compound; symmetry; system; functional; surface energy σ [J/m2]
HfZr2O; No. 52; (210) face; r2SCAN; 1.9